DFT results

crystal & space group & observed & theory & remark & formation enthalpy [eV atom⁻¹] \\
\hline
Au1 Li1 Mo1 O4 & I-4 & - & PBEsol & - & -1.45 \\
O6 Sb1 Sc1 Zn2 & R3 & - & r²SCAN+D3(BJ)-ATM & - & -2.21 \\
SrCaLa4In2N2 & I4/mmm & - & rSCAN & doubtful: it includes the strain energy of another functional's geometry & -0.99 \\
Cd2 Hg1 Mg2 Se1 Te4 & Cm & - & PET-OMAD-S (machine-learned potential) & - & -0.53 \\
B1 Cl2 K1 Mg2 O3 & R32 & - & MS-B86bl & - & -2.35 \\
Au2 Ge1 Mg2 Si3 Sr2 & C2 & - & OFR2 & - & -0.52 \\
MgHf2Ti & P4/mmm & - & mBEEF & - & 0.03 \\
Au1 Mg1 Sb1 & F-43m & - & r²SCAN+SOC & - & -0.50 \\
Al1 O2 S1 Ti4 & P-6m2 & - & rSCAN & - & -1.79 \\
Au1 Ba1 O2 & C2/m & - & r2SCAN & - & -1.67 \\
Zr3Si & Pm-3n & Zr3Si (P42/n): formation enthalpy = -0.564 eV/atom (single crystal, 298.15 K) & SevenNet-l3i5 (machine-learned potential) & - & -0.47 \\
K3 La3 S3 Se1 Te2 & Cm & - & PBEsol & - & -1.73 \\
zirconium digermanide (ZrGe2) & Fddd & - & HSE06 & - & -0.58 \\
Hf3 Mg1 N4 & Pm-3m & - & PBEsol & - & -1.76 \\
IrSbTe & P213 & - & r2SCAN & - & -0.48 \\
Br6 Ga1 Pb1 Tl1 & P3 & - & r2SCAN & - & -1.07 \\
As1 Rb1 Sr1 & P4/nmm & - & rSCAN & - & -0.94 \\
Ag1 Pd1 Sc1 & P6_3/mmc & - & PBEsol & - & -0.59 \\
MgCd2Zn3Se6 & Cm & - & HSE06 & - & -0.91 \\
C1 Nb1 Ru1 Zr1 & P6_3mc & - & PBEsol & - & -0.44 \\
Sn4ZrS9Te & P3m1 & - & HSE06+D3(BJ) & - & -0.79 \\
Mg3ZnS4 & Cmmm & - & PET-OMat-S (machine-learned potential) & - & -1.19 \\
Se2 Sn1 Ta1 & P-6m2 & - & PET-MAD-S 1.6 (machine-learned potential) & - & -0.68 \\
Ag1 Mg1 O6 S2 & C2/m & - & LDA & doubtful: it includes the strain energy of another functional's geometry & -1.62 \\
B1 Ga1 In2 P4 & Pm & - & PET-OMat-S (machine-learned potential) & - & -0.15 \\
Bi1 Rb2 Te4 Y1 & P2/m & - & r2SCAN & - & -1.20 \\
Mo1 Te4 Ti1 & Pmmn & - & SCAN+rVV10 & - & -0.40 \\
Mn1 Ta2 W3 & R-3m & - & MACE-MPA-0 (machine-learned potential) & - & -0.05 \\
Al1 C1 O1 Y1 & R-3m & - & LDA & doubtful: it includes the strain energy of another functional's geometry & -1.86 \\
Cs2 Pd1 Te2 & Immm & - & r²SCAN+D3(BJ)-ATM & - & -0.98 \\
MnCr2Te4 & P-1 & - & vdW-DF2 & doubtful: it includes the strain energy of another functional's geometry & 0.00 \\
Pt1 S6 Ti1 Zr1 & P3m1 & - & LDA & doubtful: it includes the strain energy of another functional's geometry & -1.21 \\